Calculated properties

crystal; symmetry; case; theory; remark; result
gaseous chd; -; 10 Pa in 100 Pa of N2, chd: 1,3-cyclohexadiene; unimolecular rate theory on r2SCAN-D4//PBE0-D3(BJ); "the same calculation in ωB97M-V missed its lab check on main-group rates; faster routes may be missing"; "log10 of the upper limit to the total single-step unimolecular decomposition rate in s⁻¹ at 100 °C -23.2; log10 of the upper limit to the total single-step unimolecular decomposition rate in s⁻¹ at 200 °C -14.8; log10 of the upper limit to the total single-step unimolecular decomposition rate in s⁻¹ at 300 °C -9.3; log10 of the upper limit to the total single-step unimolecular decomposition rate in s⁻¹ at 400 °C -5.4; temperature giving an upper bound of 0.01 s⁻¹ on the total first-order rate constant for one-step unimolecular decomposition 520 °C"
gallium nitride (GaN); -; complex of interstitial F and interstitial F, charge -1, spin 1/2, about Cs symmetry, nucleus: Ga with 4 N at 1.96 to 1.97 Å, 2.46 Å from the atom with the most spin; HSE06; the isotropic part lacks core polarization; "isotropic hf interaction constant a of ⁶⁹Ga -85.0 MHz; ⁶⁹Ga anisotropic hyperfine parameter b (A∥ = a + 2b) 2.49 MHz"
amorphous Al2O3 with a surface fluorine density of 7.2 nm⁻²; -; "F atom (in F3Si; bonded to Si, and to Al of the surface) of reacted SiF4 (split into F3Si (on Al, F and O) and F (on Al)), surface coverage 0.90 nm⁻²"; PBEsol ΔSCF on r2SCAN+rVV10 geometries; "not checked against measurements; one small patch, and a learned potential made the glass; the surface is metastable, as it has a lower form; other products may be lower"; F 1s CLS vs. Si-bonded F in gas-phase SiF4 -1.12 eV
S-site CH substitutional in a freestanding trigonal-prismatic (2H) MoS2 monolayer; -; -; HSE06; -; "thermodynamically stable charge state with the Fermi level at mid-gap -1 e; q_max (stable charge states) 0.00 e; lower limit of the stable charge-state range -1 e"
amorphous In-Ga-O with In:Ga = 3:1; -; O atom (neighbours Ga at 1.86 Å (which has 4 O), Ga at 1.88 Å (4 O), In at 2.43 Å (6 O)), sample 2, generated by quenching, no defect introduced; HSE06 ΔSCF on r2SCAN geometries; "not checked against measurements; a learned potential made the glass"; O 1s binding energy relative to the average for oxygen in the defect-free film 0.26 eV
aqueous cleavage of the Si-O bond of Si(OH)2-O in the ring Si(OH)2O(Si(OH)2O) (a cluster model of strained SiO2) by H3PO4; -; explicit solvation by 3 further H2O, 1 mol dm⁻³ etchant, by an associative mechanism; r2SCAN-D4/SMD//B3LYP-D4; this method missed its lab check; "activation free energy at 25 °C (largest rise from the reactants or any earlier minimum) 13.0 kJ/mol; log10 of the Eyring rate constant per bond (s⁻¹) at 25 °C and 1 M etchant 10.5"
an O vacancy with added H near the interface of amorphous Al2O3 on amorphous SiO2; -; 0.6 Å into the amorphous Al2O3 from interface 1; r²SCAN; "one site in one model; not checked against measurements"; binding energy of H relative to a free H atom (positive if bound), charge state 0 before and after binding 1.49 eV
amorphous Ga-Zn oxide (Ga:Zn = 1:2); -; "Zn atom (bonded to 4 O; 2.56 Å from the defect) at interstitial H (charge +1; as a hydroxyl; nearest metals Ga at 2.4 Å, Zn at 2.5 Å, Zn at 2.5 Å, Zn at 2.6 Å and Zn at 2.8 Å)"; HSE06 on r2SCAN geometries; "such values missed their lab check; a learned potential made the glass; includes a lasting rearrangement of the glass"; ⁶⁷Zn quadrupole coupling constant (C_Q) 19.7 MHz
tetragonal niobium trialuminide (NbAl3); I4/mmm; F trapped at a vacancy of Al, lowest in energy of the symmetry-distinct Al sites, F coordination: 1 Al + 2 Nb; r²SCAN; -; "smallest ħω of the three localized F modes in a rigid host lattice 33 meV; ħω_2 of F in the frozen host (ω_1 ≤ ω_2 ≤ ω_3) 36 meV; highest vibrational mode energy ħω of F (host atoms fixed) 40 meV"
Cu self-adatom on Cu(100) with 25 at.% In in the outermost layer; -; -; transition-state theory on r2SCAN+rVV10; "not checked against measurements; the adatom is metastable, as it's lower once it enters or rearranges the surface; the added element's arrangement is assumed"; "jump rate per path along the easiest diffusion direction at 25 °C 7100 s⁻¹; jump rate per path along the easiest diffusion direction at 100 °C 440000 s⁻¹; jump rate per path along the easiest diffusion direction at 250 °C 4.9e+07 s⁻¹; jump rate per path along the easiest diffusion direction at 400 °C 6.7e+08 s⁻¹"
the aqueous equilibrium [MoO3(C2H4NO2)(H2O)]⁻ + C2H5NO2 ⇌ [MoO3(C2H4NO2)(C2H5NO2)]⁻ + H2O; -; ligand, in any protonation state: glycinate; ωB97M-V/SMD//B3LYP-D4 with 12 explicit outer waters plus a DLPNO-CCSD(T) correction found without them; not checked against measurements, and ωB97M-V/SMD's mean absolute error on binding constants is 1.8 log units; decimal logarithm of the equilibrium constant K at 25 °C -0.3
elementary step SiBr3N(CH3)2* + * → SiBr2N(CH3)2* + Br* on NbSi2(10-12) with Si termination; -; -; rev-vdW-DF2; -; "Si–Br distance in the transition state, breaking bond 2.33 Å; imaginary frequency of the transition state (magnitude, rigid slab) 57 cm-1; net Bader charge of the adsorbate at the transition state -0.14 e; E_ZPE(TS) − E_ZPE(IS) -0.04 eV"
reaction of CH3C(O)OOH with SiH2(OH)(SiH2PH2) in water to give CH3COOH and SiH2(OH)(OSiH2PH2); -; un-ionized molecules at 1 M in pure water, without explicit solvation; PBE0-D3(BJ)/SMD//B3LYP-D4; checked against only a few measurements; Gibbs free energy of reaction at 25 °C -508.9 kJ/mol
aqueous equilibrium [Ga(H2O)6]³⁺ + P2O7⁴⁻ ⇌ [Ga(HP2O7)(OH)(H2O)3]⁻ + 2 H2O; -; ligand, in any protonation state: pyrophosphate; r2SCAN-D4/SMD//B3LYP-D4 with 12 explicit outer waters; "the same calculation in ωB97M-V/SMD missed its lab check; the method's mean absolute error on like measurements is 1.9 log units"; base-10 logarithm of the binding constant K at 25 °C 15.0
CoCp2 adsorbed on Si(100)-(2×1), with one H on each dimer atom; -; coverage 0.85 × 10¹⁴ cm⁻², molecular state; HSE06-D3//r2SCAN+rVV10; "not checked against measurements; the gap nearly closes, so it's sensitive to the cell and method"; E_ads (negative for stable adsorption) -0.59 eV
Si(110) (rest of the surface covered with H); -; "reaction SiH2CH3* + H* → SiH2* + CH4(g) (elimination from an adsorbed fragment; the group's CH3 leaves with the other site's H) at two bonded surface atoms (Ge-SiH2CH3 and Ge-H), computational cell spanning 1.25 nm^2"; HSE06-D3(BJ)//r2SCAN+rVV10; not checked against measurements; activation barrier (from the start of the path) 2.58 eV
Cl atom loss from gaseous SnF2Cl to form SnF2; -; -; r2SCAN-D4//ωB97X-D3(BJ); not checked against measurements; bond dissociation energy at 0 K 1.77 eV
the gas-phase reaction HfCl2 → HfCl + Cl; -; -; ωB97M-V//PBE0-D3(BJ); "not checked against measurements; spin-contaminated; spin-orbit coupling is treated only roughly"; "enthalpy of bond dissociation at 298 K 518.3 kJ/mol; G(products) − G(reactants) at 298 K and 1 bar 483 kJ/mol; G(products) − G(reactants) at 500 K and 1 bar 458 kJ/mol; G(products) − G(reactants) at 700 K and 1 bar 433 kJ/mol"
gas-phase protolysis RhCp(CO)2 + HI → RhI(CO)2 + CpH; -; -; ωB97X-D3(BJ); -; "ΔS_r(T = 298 K, P = 1 bar) 32.2 J/(mol K); ΔZPE_rxn 9.2 kJ/mol"
oxygen vacancy near the a-HfO2/a-Al2O3 interface; -; at a depth of 1.9 Å in amorphous Al2O3 from interface 2, with 3 Al and 1 Hf nearest neighbors; HSE06; "one site in one model; a metastable level; a nearby site is lower; a lower state of another sort isn't counted; not converged with the cell's size; a lower structure may be missing; this method missed its lab check"; "thermodynamic transition level ε(+2/+1) relative to the valence band maximum of amorphous HfO2 4.47 eV; E_C − E_t (+2/+1, a-HfO2) 1.08 eV; thermodynamic transition level ε(+2/+1) relative to the valence band maximum of amorphous Al2O3 4.30 eV; E_C − E_t (+2/+1, a-Al2O3) 1.13 eV"
cyclo[CH2CH2CH2CH2CH2CH]* + * → cyclo[CH2CH2CH2CH2CHCH]* + H* over Co(0001); -; -; harmonic transition-state theory on RPBE//rev-vdW-DF2; -; "log10 of the forward rate coefficient in s⁻¹ at 200 °C 9.7; log10 of the forward rate coefficient in s⁻¹ at 300 °C 10.3; log10 of the forward rate coefficient in s⁻¹ at 400 °C 10.7; 300 °C reverse rate constant per site at unit coverages, log10(k/s⁻¹) 8.3"
amorphous mixed oxide of indium, gallium and zinc in the atomic proportions 3:2:1; -; "H atom (neighbours In at 1.87 Å (which has 4 O), In at 1.89 Å (4 O); nearest O at 2.31 and 2.34 Å) at an O vacancy holding one H (charge -1; as H on metal; the missing O was bonded to 3 In and 1 Ga; nearest metals Ga at 1.6 Å, In at 1.7 Å, In at 2.3 Å, In at 2.5 Å and Ga at 3.7 Å)"; r²SCAN; "such values missed their lab check, which had only other elements; a learned potential made the glass; it may ionize in a larger cell; metals trap two of the electrons, and in HSE06 such forms are almost never as stable as charge +1"; "²H quadrupolar coupling constant (C_Q) 0.065 MHz; quadrupolar asymmetry 0.08"
Σ9 (771)/(-5-57)[1-10] asymmetric tilt grain boundary in diamond-cubic Ge; -; -; r²SCAN; "not checked against measurements; a lower structure may exist"; work of separation relative to the crystal's relaxed free surfaces 1.98 J m-2
amorphous phase of InGaZnO4 (3 K/ps quench); -; "O atom (bonded to 1 In, 1 Ga and 1 Zn; 3.75 Å from the defect) at an O vacancy (charge +2; the missing O was bonded to 2 In, 1 Ga and 1 Zn; nearest metals In at 2.3 Å, Zn at 2.4 Å, In at 2.4 Å, Ga at 2.7 Å and Zn at 3.2 Å)"; LAK on r2SCAN geometries; "such values missed their lab check; a learned potential made the glass; the sign means little, as η is near 1"; ¹⁷O QCC (C_Q) 2.72 MHz
gaseous La(tBu)Cl2; -; -; PBE0-D3(BJ); -; "permanent dipole moment 5.15 D; ε_HOMO -6.03 eV; calculated ΔE_HOMO-LUMO 4.05 eV; zero-point vibrational energy (ZPVE) 314.9 kJ/mol; standard entropy S° at 298 K 454 J/(mol K); harmonic frequency of the mode with the highest IR intensity 3003 cm-1"
gas-phase protolysis ScCp3 + HCOOH → Sc(HCOO)Cp2 + CpH; -; -; ωB97X-D3(BJ); -; "length of the newly formed Sc–O bond in the first product 2.19 Å; Sc-O Mayer BO (bond formed, product 1) 1.07; Hirshfeld stockholder charge on the first product's scandium atom 0.45 e; distance between the newly bonded H and C atoms in the second product 1.11 Å; BO_Mayer(H–C) of the new bond in product 2 0.92"
an extra O atom in amorphous W2N; -; mean over cells; r²SCAN; "not checked against measurements; a cell of the glass isn't fully settled; one hop may have a higher saddle; a learned potential made the glass"; "zero-point correction to the activation energy of permeation (from triplet O2 gas) 0.02 eV; zero-point correction to the activation energy of diffusion -0.02 eV"
amorphous In-Zn-O with In:Zn = 5:1; -; "O atom (bonded to 3 In and 1 Zn; 2.88 Å from the defect) at interstitial H (charge +1; as a hydroxyl; nearest metals In at 2.4 Å, Zn at 2.5 Å, In at 2.6 Å, Zn at 2.9 Å and In at 3.2 Å)"; HSE06 on r2SCAN geometries; "such values missed their lab check; a learned potential made the glass"; ¹⁷O QCC (C_Q) 1.52 MHz
reaction SiClCH3* → SiCH3* + Cl* on Si-terminated ZrSi2(021) (axes c < a < b); -; -; r2SCAN+rVV10//rev-vdW-DF2; the same calculation in rev-vdW-DF2 missed its lab check; E_TS − E_IS, with the adsorbed reactant as initial state 0.43 eV
gas-phase abstraction Ir(acac)(cod) + H → Ir(CH3C(O)CHC(CH2)O)(cod) + H2; -; acac: acetylacetonate, cod: 1,5-cyclooctadiene; r2SCAN-D4//ωB97X-D3(BJ); the same calculation in ωB97M-V missed its lab check on activation energies; enthalpy barrier at 298 K with respect to the free reactants on the doublet potential energy surface -3.6 kJ/mol
a 5-atom Ni cluster on TiN(111), with a full layer of NH in the places of the next N; -; lowest form found, unreacted with the surface; RPBE; "the same calculation in r2SCAN+rVV10 missed its lab check; a larger cell may hold a lower, longer shape; rests on an intact structure that is metastable against reacting with the surface; an idealized termination"; "energy released per atom when isolated adatoms aggregate into the cluster (positive if exothermic) 0.08 eV; single-atom removal energy, referenced to an isolated adatom on the surface -0.69 eV; formation energy per atom relative to the bulk metal 1.74 eV; cluster binding energy per atom with respect to atoms in vacuum (> 0 if bound) 2.40 eV; splitting energy into 3-atom + 2-atom adsorbed clusters -0.20 eV"
clean InN (11-20); -; reaction Zn (adatom) + In (top layer) → Zn (top layer) + In (adatom) (incorporation of an adatom), 1.40 nm² simulation cell; HSE06-D3(BJ)//r2SCAN+rVV10; not checked against measurements; incorporation energy ΔE (exothermic negative) -0.41 eV